First-principles data

β-Si3N4(0001) with 6.0 NH2/nm² and 6.0 NH/nm², band of the scissor of NH2 bonded to Hf and Si (one mode per cell) at the reacting site after the step N-Hf(NH2)(NEtMe)2* + NH3 → N-Hf(NH2)2(NEtMe)* + HNEtMe (earlier: Hf(NEtMe)4 binds at N-H and loses NEtMe as HNEtMe, then NH3 replaces the grafted group's NEtMe with NH2, releasing HNEtMe), cell area 1.5 nm² by r2SCAN+rVV10 (remark: such values missed their lab check in r2SCAN+rVV10; the product may have lower forms) => harmonic frequency 1579 cm⁻¹, harmonic wavenumber with deuterium substituted for hydrogen 1171 cm⁻¹
amorphous In-Zn mixed oxide with a molar In-to-Zn ratio of 1:3, O atom (neighbours In at 2.11 Å (which has 5 O), In at 2.12 Å (6 O), In at 2.13 Å (3 O); 2.67 Å from the defect) at an O vacancy holding one H (charge -1; as H on metal; the missing O was bonded to 2 In and 2 Zn; nearest metals Zn at 2.1 Å, In at 2.2 Å, In at 2.3 Å, Zn at 2.8 Å and Zn at 3.0 Å) by r²SCAN (remark: not checked against measurements; a learned potential made the glass; it may ionize in a larger cell; metals trap two of the electrons, and in HSE06 such forms are almost never as stable as charge +1; without the cell's charged background, about 0.2 eV higher per unit of positive charge; with the core hole its sign may differ) => initial-state chemical shift of the O 1s binding energy from its mean in the defect-free film -0.14 eV, change in the atom's initial-state O 1s binding energy on introducing the defect -0.49 eV
alpha-quartz SiO2 (space group P3221, trigonal), Al–Hf defect pair (Al(Si)–Hf(Si)), charge 0, spin 1/2, about C1 symmetry, nucleus: Si with 4 O at 1.60 to 1.62 Å, 3.48 Å from the atom with the most spin by HSE06 (remark: HSE06, which gave the structure, may spread the hole too far; the isotropic part lacks core polarization) => isotropic HFCC of ²⁹Si 13.4 MHz, anisotropic part b of the silicon-29 hyperfine interaction (where A∥ = a + 2b) -0.84 MHz
clean (10-10) facet of wurtzite-structure ZnO, ligand transfer O* + SOBr2 → O-SOBr* + Br*, which hands Br to a top Zn atom (originally bonded to 3 O), 1.34 nm² surface cell by rev-vdW-DF2//r2SCAN+rVV10 (remark: not checked against measurements; a higher saddle may lie on the way; a lower path may exist; other bonds change too; the saddle covers only a later part of the step) => activation barrier from the start of the path 0.05 eV, TS energy relative to separated reactants -2.69 eV
extra yttrium atom in amorphous SiO2 with an OH content of one group per six Si atoms, ground-state site in each structural model, averaged over models by PBEsol on r2SCAN geometries (remark: not checked against measurements; the glass is a bond-switching model) => E(3+/+) - E_VBM 1.46 eV, E(+/0) - E_VBM 4.94 eV
a single W adatom on Rh(111) under 3% of biaxial tension by PBEsol (remark: the same calculation in r2SCAN+rVV10 missed its lab check on metal adatoms) => adsorption energy relative to the free atom (negative = bound) -7.664 eV
wurtzite AlN (space group P63mc, hexagonal), Ag dopant on an Al site (Ag(Al)), charge -1, spin 1/2, about C3v symmetry, nucleus: N with 3 Al at 1.86 to 1.87 Å and 1 Ag at 2.14 Å, with the most spin by HSE06 => principal component of A(¹⁴N) with the smallest absolute value 2.73 MHz, principal component of A(¹⁴N) with the second-largest magnitude 2.73 MHz, principal ¹⁴N hyperfine coupling constant of largest magnitude 59.0 MHz, core polarisation term of the ¹⁴N isotropic HFCC -18.7 MHz
HfO2 (space group Pca21), Si on Hf's site next to interstitial O, charge -1, spin 1/2, about C1 symmetry, nucleus: O with 1 O at 1.98 Å and 3 Hf at 2.03 to 2.19 Å, 1.98 Å from the atom with the most spin by DD-PBE0 on HSE06 geometries (remark: this charge is never the stable one; the electron may be partly the host's own) => isotropic ¹⁷O hyperfine constant A_iso -60.8 MHz, uniaxial hyperfine constant b of the oxygen-17 nucleus (A∥ = a + 2b) -76.2 MHz, nuclear quadrupole coupling constant of ¹⁷O -6.48 MHz, Voronoi spin population of the atom 0.459 electrons
reaction Ru(acac)2(CO)2* → Ru(acac)2(CO)* + CO* on Ru(0001) precovered with 5.7 CO per nm², 1.59 nm² cell, acac: acetylacetonate by rev-vdW-DF2 (remark: this method missed its lab check on clean surfaces' barriers) => forward activation barrier from the adsorbed reactant 0.34 eV
4H-SiC (space group P63mc, hexagonal), Be dopant on a C site (Be(C)), 4H polytype, charge +4, on the C site with 4 Si at 1.89 Å, atom: Be with 3 C at 1.83 Å and 6 Si at 2.31 to 2.39 Å, part of the defect by HSE06 ΔSCF on r2SCAN geometries (remark: such values missed their lab check, which had only other elements) => ΔEB(Be 1s) relative to Be_Si (q = -2) 5.06 eV
ZnInGaO4 (space group R3m, rhombohedral), Fe dopant on an In site (Fe(In)), ordered configuration, +2 charge state, 3 unpaired spins, carrier scattering excluded, defect density 1e20 cm⁻³ by HSE06 (partly with r2SCAN force constants) + T-matrix and Boltzmann transport (remark: the same calculation in r2SCAN missed its lab check on dopants that give free carriers; the defect's scattering is probably a little low; leaves out scattering by the defect's spin or reorientation; the change in the bonds probably reaches beyond the atoms calculated; the real, disordered material conducts heat much less well) => mean defect-induced phonon scattering rate at 1 THz 0.60 ns⁻¹, mean defect-induced phonon scattering rate at 1.5 THz 3.1 ns⁻¹, mean defect-induced phonon scattering rate at 2 THz 9.9 ns⁻¹
amorphous Ga-Zn oxide (Ga:Zn = 1:2), O atom (bonded to 1 Ga and 2 Zn at 1.85 to 1.91 Å), defect-free, quenched sample 4 by r²SCAN (remark: such values missed their lab check; a learned potential made the glass) => ¹⁷O QCC (C_Q) 4.87 MHz, asymmetry parameter of the nuclear quadrupole interaction 0.26
subsurface B migration toward the (100) surface of Ir, boron at 1.7 atoms per nm², moving from its lowest energy minimum at depths of 2.15 to 4.3 Å to its lowest at depths up to 2.15 Å by RPBE on rescaled rev-vdW-DF2 geometries (remark: not checked against measurements; the real surface reconstructs, unlike this one; the saddle leads to a state with a displaced host atom; not the effective barrier, as the route passes a lower minimum that would trap the atom) => saddle-point energy relative to the initial site, ZPE not included 1.43 eV
a shorted capacitor of wurtzite Ga0.67Sc0.33N (0001) between Pd(111) electrodes, 8 cation planes thick, ordered alloy with zigzag chains of the rarer cation, fcc Pd strained to fit the film, abrupt single-domain model, at the interface that the polarization points toward by r2SCAN+rVV10 (remark: not checked against measurements) => density of atomic contacts across the interface between film-side Ga and electrode-side Pd 14.1 per nm², shortest contact distance between film Ga and electrode Pd atoms 2.47 Å, average Ga(film)–Pd(electrode) contact distance 2.67 Å, density of atomic contacts across the interface between film-side Sc and electrode-side Pd 14.1 per nm², shortest contact distance between film Sc and electrode Pd atoms 2.53 Å, average Sc(film)–Pd(electrode) contact distance 3.10 Å
Ni(111) with 4.8 Br per nm² on its terrace, etch step *NiBr + *Br → NiBr2(g) (the Ni is an adatom, and takes Br from the terrace), 0.83 nm² cell by RPBE//r2SCAN+rVV10 (remark: not checked against measurements; another form of the site takes a further ligand with no barrier; the open-shell product is less sure) => overall barrier including desorption (largest rise from any state to a later one) 1.45 eV
clean InP(111)A-2×2, reaction PH2C(CH3)3(g) → PHC(CH3)3* + H* (dissociative adsorption; PHC(CH3)3 goes to the In atom and H to the P atom) at two bonded surface atoms (bare In and bare P), 1.80 nm² cell by r2SCAN+rVV10 => Bader charge of the reacting In atom at the transition state 0.89 e, Bader charge of the reacting H atom at the transition state 0.03 e
a free-standing (100) film of 6 cation layers cut from polar orthorhombic (Pca21) Hf0.5Zr0.5O2, polar axis c, Hf and Zr in alternate planes, with 1 × (3 O replaced by 2 N) on each face per 26 Å² cell by PBEsol on r2SCAN+rVV10 geometries (remark: not checked against measurements) => vacuum level offset ΔE_vac (positive polar face minus negative polar face) -0.12 eV
gaseous TiH2F2, name: difluorodihydridotitanium by binary-encounter-Bethe (BEB) theory on G0W0 levels//ωB97X-D3(BJ) (remark: not checked against measurements) => total ionisation cross section σ_ion for 100 eV electrons 6.57 Å², total ionisation cross section σ_ion for 200 eV electrons 5.77 Å², total ionisation cross section σ_ion for 500 eV electrons 3.70 Å², total ionisation cross section σ_ion for 1000 eV electrons 2.33 Å²
hydrolysis of Si(OSiH3)3–OSiH3 (a cluster mimicking SiO2) at the Si–O bond promoted by NH3(aq), extra explicit waters: 3, etchant: 1 M, mechanism: associative by ωB97M-V/SMD//B3LYP-D4 (remark: this method missed its lab check) => ΔE‡_elec(gas) contribution to ΔG‡ (25 °C) -13.5 kJ mol⁻¹, solvation part of ΔG_act (continuum model, T = 25 °C) -3.3 kJ mol⁻¹, ΔZPE term of the free-energy barrier ΔG‡ at 25 °C 15.7 kJ mol⁻¹, thermal enthalpy component of the free energy barrier at 25 °C -6.8 kJ mol⁻¹, −TΔ‡S (25 °C) 77.3 kJ mol⁻¹
Sc-terminated ScSi(010) surface with one Sc atom at 4.8 Å depth replaced by N, setting with b > a > c, off-site relaxation of N by rev-vdW-DF2 (remark: this method missed its lab check on pure metals; run without spin, though it may be magnetic; metastable, as the impurity lies lower away from the site) => formation energy of substitutional N at the Sc site relative to NH3(g) − 3/2 H2(g) and Sc(s) 3.58 eV
homogeneous gas reaction in which TaF5 and SiCl(CH3)3 swap ligands to yield TaClF4 and SiF(CH3)3 by transition-state theory with Eckart tunneling on PW6B95-D3(BJ)//ωB97X-D3(BJ) (remark: not checked against measurements) => log10 rate constant (cm3 molecule-1 s-1, 100 °C, high-P limit) -18.8, log10 rate constant (cm3 molecule-1 s-1, 200 °C, high-P limit) -17.9, log10 rate constant (cm3 molecule-1 s-1, 300 °C, high-P limit) -17.4, log10 rate constant (cm3 molecule-1 s-1, 400 °C, high-P limit) -17.0
the aqueous half-reaction [TiO2Cl(OH)]²⁻ + 2 H2O + H⁺ + e⁻ ⇌ [TiCl(OH)4(H2O)]²⁻ by ωB97M-V/SMD//B3LYP-D4 with 12 explicit outer waters (remark: the method's mean absolute error on like measurements is 0.19 V) => standard redox potential (vs. SHE) 0.02 V
conversion of H2O2 + Ti(NH2)3(NHTi(NH2)3) to Ti(NH2)4 + Ti(NH2)3(OOH) in water, in pure water, 1 M undissociated molecules, continuum solvation only by r2SCAN-D4/SMD//B3LYP-D4 (remark: checked against only a few measurements) => Gibbs free energy of reaction at 25 °C -53.4 kJ mol⁻¹
amorphous In-Zn mixed oxide with a molar In-to-Zn ratio of 5:1, Zn atom (neighbours O at 1.89, 1.98 and 2.02 Å; H at 1.69 Å; nearest metal In at 2.88 Å; 1.69 Å from the defect) at interstitial H (charge -1; as H on metal; nearest metals Zn at 1.7 Å, In at 2.0 Å, Zn at 2.5 Å, Zn at 3.2 Å and In at 3.3 Å) by HSE06 ΔSCF on r2SCAN geometries (remark: not checked against measurements; a learned potential made the glass; usually not the lowest form at this charge; without the cell's charged background, about 0.2 eV higher per unit of positive charge) => ΔBE(Zn 2p) relative to the Zn mean in the defect-free film -0.24 eV